With GGA-PBEsol, we obtain for a single Cu adatom on the Ta(110) surface alloy with 25 at.% Ti in the outermost layer (remark: the added element's arrangement is assumed) a distance to the nearest Ta atom (at its lowest site) of 2.56 Å, a height above the clean surface's outermost atom (at its lowest site) of 1.86 Å, a Bader charge (at its lowest site) of -0.46 e and a magnitude of its Hirshfeld spin moment (at its lowest site) of 0.00 μB.